First-principles data

At the DFT (r2SCAN) level, W on Hf's site in HfO2 [Pca21] (in its lowest form at each charge) (remark: the supercell may bias an open shell's anisotropy; not checked against measurements) shows a lowest principal value of the elastic dipole (positive if it expands the crystal) (charge 0) of -3.8 eV, a middle principal value of the elastic dipole (positive if it expands the crystal) (charge 0) of -2.7 eV and a highest principal value of the elastic dipole (positive if it expands the crystal) (charge 0) of -2.6 eV.

At the hybrid DFT (HSE06) level, Mg substituting for Ga in β-Ga2O3 (most stable geometry for each charge state) (remark: the supercell may bias an open shell's anisotropy; not checked against measurements) shows a lowest principal value of the elastic dipole (positive if it expands the crystal) (charge 0) of 3.1 eV, a middle principal value of the elastic dipole (positive if it expands the crystal) (charge 0) of 5.0 eV and a highest principal value of the elastic dipole (positive if it expands the crystal) (charge 0) of 6.0 eV.

According to hybrid DFT (HSE06), Be substituting for C in 4H-SiC [P6_3mc, #186] (most stable geometry for each charge state) (remark: the same atoms are lower as another defect; the spin is unsure; not checked against measurements) has a lowest principal value of the elastic dipole (positive if it expands the crystal) (charge 0) of 9.4 eV, a middle principal value of the elastic dipole (positive if it expands the crystal) (charge 0) of 9.4 eV and a highest principal value of the elastic dipole (positive if it expands the crystal) (charge 0) of 21.0 eV.

According to DFT (r2SCAN), substitutional Zn in Si (most stable geometry for each charge state) has a lowest principal value of the elastic dipole (positive if it expands the crystal) (charge -1, Fermi level at the valence band top) of -4.1 eV, a middle principal value of the elastic dipole (positive if it expands the crystal) (charge -1, Fermi level at the valence band top) of 3.4 eV and a highest principal value of the elastic dipole (positive if it expands the crystal) (charge -1, Fermi level at the valence band top) of 3.4 eV.

According to DFT (r2SCAN), Ga on Al's site next to a vacancy of N in wurtzite AlN [P63mc] (in its lowest form at each charge) (remark: not checked against measurements) has a lowest principal value of the elastic dipole (positive if it expands the crystal) (charge -1, Fermi level at the valence band top) of -1.7 eV, a middle principal value of the elastic dipole (positive if it expands the crystal) (charge -1, Fermi level at the valence band top) of 0.2 eV and a highest principal value of the elastic dipole (positive if it expands the crystal) (charge -1, Fermi level at the valence band top) of 9.9 eV.

According to hybrid DFT (HSE06), a pair made of F substituting for O and an O-site vacancy in θ-Al2O3 (in the lowest-energy configuration along its migration path) (remark: not checked against measurements) has a lowest principal value of the elastic dipole (positive if it expands the crystal) (charge +1, Fermi level at the valence band top) of -4.4 eV, a middle principal value of the elastic dipole (positive if it expands the crystal) (charge +1, Fermi level at the valence band top) of -0.8 eV and a highest principal value of the elastic dipole (positive if it expands the crystal) (charge +1, Fermi level at the valence band top) of 2.4 eV.